First-principles data

At the PW6B95-D3(BJ)//ωB97X-D3(BJ) level, the gas-phase protolysis Ru(acac)2(CO)2 + HCOOH → Ru(HCOO)(acac)(CO)2 + Hacac (Hacac: acetylacetone (enol), acac: acetylacetonate) (remark: the same calculation in ωB97M-V missed its lab check on transition metals' reaction enthalpies) shows a reaction enthalpy at 298 K of 32.8 kJ/mol.

According to rev-vdW-DF2 with HSE06 band edges, interstitial W in zinc-blende ZnS (F-43m) (with the pure elements as reservoirs) (remark: a lower state may be missing; not checked against measurements) has a formation energy with Fermi level in mid gap of 5.85 eV and a most stable charge with Fermi level in mid gap of 1 e.

At the r2SCAN on HSE06 geometries level, Al_Si–Al_Si in sinoite (Si₂N₂O) (charge 0, spin 1, about C1 symmetry, nucleus: Si with 1 O at 1.61 Å and 3 N at 1.70 to 1.76 Å, 4.35 Å from the atom with the most spin) (remark: the isotropic part lacks core polarization) shows an isotropic ²⁹Si hyperfine coupling a of 11.5 MHz and an axial ²⁹Si hyperfine coupling b (A∥ = a + 2b) of -0.16 MHz.

At the ωB97M-V//ωB97X-D3(BJ) level, the gas-phase ion-pair formation e⁻ + PCl2(SMe) → PCl2⁻ + SMe⁺ (rearranged) + e⁻ (remark: not checked against measurements) shows a thermochemical threshold energy at 0 K of 8.91 eV.

At the r2SCAN+rVV10 level, the etch step (*Si)2GeCl2 → the surface without it + GeCl2(g) (GeCl2 leaving; once the site has reacted with 1 HCl) on Si0.5Ge0.5(100)-(2×1), with one Cl on each dimer atom (at the Ge that starts bonded to Cl at 2.17, Cl at 2.19, Si at 2.41 and Si at 2.43 Å, whose 2.43 Å bond breaks, whose 2.41 Å bond breaks, 1.22 nm² cell) (remark: includes the strain of a crowded layer; one random arrangement of the alloy) shows a zero-point correction to the activation barrier of -0.05 eV and a zero-point correction to the reaction energy (to the separated products) of -0.08 eV.

According to r2SCAN+rVV10 on r2SCAN geometries, an excess Pd atom in non-crystalline InGaZnO₄ (charge +2, Fermi level at mid-gap, mean over cells' lowest sites) (remark: not checked against measurements; a learned potential made the glass) has a solution energy (against bulk Pd) of -0.20 eV and a solution energy (against a free Pd atom) of -4.64 eV.

According to HSE06, a Si vacancy near the interface of SiO₂ on the (1-100) face of 4H-SiC (2.8 Å into the 4H-SiC from interface 1, at a site bonded to 4 C) (remark: one site in one model) has a net spin moment (charge state -1) of 3 μB, a shortest distance across the vacancy, C-C (charge state -1) of 3.32 Å and a largest Hirshfeld spin of one atom, on C (charge state -1) of 0.52 μB.

According to r2SCAN, an O atom (bonded to 3 In and 1 Ga at 1.89 to 2.49 Å) in amorphous phase of In-Ga-Zn-O with 1:2:1 cation stoichiometry (defect-free, quenched sample 7) (remark: such values missed their lab check; a learned potential made the glass) has a quadrupole coupling C_Q of ¹⁷O of -1.59 MHz and a field-gradient asymmetry η of 0.72.